Computed values

Compound	Symmetry	Method	Formation energy [eV/atom]
Bi<sub>2</sub>CuTiS<sub>5</sub>	Cmc2<sub>1</sub>	r2SCAN+rVV10	-0.69
La4Ir2Pt	I-42d	DFT-r2SCAN	-0.91
AcNiSi<sub>3</sub>	I4mm	DFT-r2SCAN	-0.58
La6Zn5Bi	Cmmm	DFT-r2SCAN	-0.44
Nb<sub>4</sub>Sn<sub>2</sub>C	Pbam	DFT-r2SCAN	-0.32
Mg<sub>4</sub>IrAg<sub>2</sub>	R-3m	DFT-r2SCAN	-0.21
Sr2MnMoO6	I4/m	r2SCAN+U	-2.65
LiPbPuBr<sub>6</sub>	P-31c	r2SCAN+U	-1.61
RbHg2VBr8	P-1	r2SCAN+rVV10	-0.97
SrAu<sub>5</sub>	P6/mmm	DFT-r2SCAN	-0.48
Y<sub>12</sub>Ni<sub>6</sub>Te	Im-3	DFT-r2SCAN	-0.40
K<sub>3</sub>ThPa<sub>2</sub>O<sub>9</sub>	P-3m1	DFT-r2SCAN	-3.17
CoBiSb	Pmn2<sub>1</sub>	DFT-r2SCAN	0.07
C<sub>18</sub>H<sub>24</sub>N<sub>6</sub>NiS<sub>4</sub>	C2	r2SCAN+rVV10	-0.04
VRh6Pt5	Cmmm	DFT-r2SCAN	-0.22
Ba2AuSe	Pmmn	r2SCAN+rVV10	-1.48